MgZn2S3 (No. 36) by r²SCAN+rVV10 -> hole effective mass in the heaviest direction 1.46 m0, VB1–VB2 splitting at the VBM 0.01 eV, minimum splitting between the top two valence bands near the VBM 0.00 eV, splitting between the spin-up and spin-down valence band maxima 0.00 eV